DFT results

Formula, Space group, System, Theory, Remark, Result
luzonite Ga3AlAs4, No. 215, "Se substituting for As, ordered alloy", r2SCAN, -, "Q_Bader(Se), q = +1 -1.02 e"
PZT 50/50, No. 160, "Se substituting for O, occupying the 9b position, with site-to-neighbor distances to 1 Ti and 1 Zr averaging 2.05 Å", r2SCAN, -, "Q_Bader(Se), q = +6 1.40 e; Q_Bader(Se), q = 0 -0.99 e"
α-quartz germanium dioxide, No. 152, Se substituting for O, r2SCAN, this charge state isn't settled, "Q_Bader(Se), q = +4 1.44 e; Q_Bader(Se), q = +3 0.95 e; Q_Bader(Se), q = +2 0.24 e; Q_Bader(Se), q = +1 -0.13 e; Q_Bader(Se), q = 0 -0.55 e"